First-principles data

r2SCAN meta-GGA predicts that LaMn6Sn4Ge2 in P6/mmm (remark: doubtful) has a mean atomic volume of 19.4 Å3/atom.